Computed values

According to r2SCAN with semicore states, an O atom (bonded to 1 In, 2 Ga and 1 Zn at 1.87 to 2.59 Å) in low-density amorphous InGaZnO4 (5.53 g/cm³) (defect-free, quenched sample 8) (remark: such values missed their lab check; a learned potential made the glass) has an oxygen-17 quadrupolar coupling C_Q of 4.05 MHz. At the RPBE-D3//r2SCAN+rVV10 level, CH3F adsorbed on α-cristobalite SiO2(101) with 4.9 single silanols per nm² (coverage 0.61 per nm², intact) (remark: the same calculation in r2SCAN+rVV10 missed its lab check) shows an energy of adsorption, negative when adsorption is favorable of -0.32 eV.